DFT results

| Compound | Symmetry | Case | Functional | Remark | CBM effective mass [m_e] | experimental value |
|---|---|---|---|---|---|---|
| PbSi2N4 | #122 | - | r²SCAN | - | 0.30 | - |
| Li5Cl4Br | #139 | at a pressure of 16 GPa | r²SCAN+rVV10 | - | 0.40 | - |
| tantalum(V) oxide (Ta2O5) | #8 | +0.75% shear deformation between [001] and [010] | LDA | - | 2.45 | - |
| alpha-quartz GeO2 | P3221 | - | PBE | - | 0.42 | - |
| Sn2OH2 | C2/m | +1.5% biaxial strain in the (010) plane | PBE+D2 | - | 0.71 | - |
| zinc-blende BeS | F-43m | -3% uniaxial strain along [001] | PBE | - | 0.38 | - |
| In4YN5 | #87 | (001) biaxial strain, ε = -1.5% | PBEsol | - | 0.13 | - |
| BAl6PAs6 | Imm2 | - | r²SCAN | - | 0.28 | - |
| Ti2ZrPb3O9 | #99 | - | PBEsol | - | 0.82 | - |
| HfZrPb2O6 | #25 | (001) biaxial strain, ε = -1% | r²SCAN | - | 0.33 | - |
| SnGe2N4 | #160 | +2.4% shear deformation between [1-100] and [11-20] | PBEsol | - | 0.15 | - |
| CuGaSTe | I212121 | -2.4% biaxial strain in the (010) plane, other dimensions held | PBE+D3(BJ) | - | 0.08 | - |
| Zn4SSe2Te | #156 | biaxially strained by +2.4% in the (0001) plane, cell otherwise fixed | PBEsol+D3(BJ) | - | 0.11 | - |
| PbK4CSe | #160 | - | PBE+D3(BJ) | - | 1.72 | - |
| OsSbSe | #14 | biaxially strained by +2.4% in the (001) plane, cell otherwise fixed | PBEsol | doubtful | 0.61 | - |
| tungsten triselenide (WSe3) | #130 | - | GFN1-xTB (tight binding) | doubtful: it relaxed to a cell whose proportions differ from the given one's by over 8% | 0.67 | - |
| rhombohedral BFO | - | biaxially strained by +2.25% in the (0001) plane, cell otherwise fixed | r²SCAN | - | 4.44 | - |
| Sc3YLu2O9 | #156 | (0001) biaxial strain, ε = +3% | MS2 | - | 1.53 | - |
| RbGeBrI2 | Cm | +3.6% uniaxial strain along [001] | PBEsol | - | 0.26 | - |
| AlScN2 | #166 | - | PBEsol | - | 0.35 | - |
| brookite titania | - | biaxially strained by +1% in the (001) plane, cell otherwise fixed | PBE | - | 1.75 | unstrained TiO2 (anatase, I41/amd): electron mass 1 m_e (smallest effective mass, slightly oxygen-deficient) |
| InSc3N4 | #12 | (001) biaxial strain, ε = -0.5% | revPBE | - | 0.47 | - |
| AgSrSBr | #129 | - | LAK | - | 0.37 | - |
| ZrSnS4 | P-3m1 | - | LDA (VWN) | - | 0.47 | - |